DFT results

1. PtAg2Cu (No. 65), keeping the PtPd2Cu lattice: DFT-PBEsol electrical resistivity at 300 K 2.8 μΩ·cm
2. AuGeSb (No. 156): DFT (r2SCAN) DOS within ~0.2 eV of EF 0.426 states/eV per atom, average vF 11.89 10⁵ m/s
3. CuScTe2 (No. 160): GW (G0W0 from r2SCAN) calculated band gap 0.88 eV
4. InGa3NP2As (No. 25), -3% (001) biaxial strain: DFT-PBEsol volume 18.8 Å³ per atom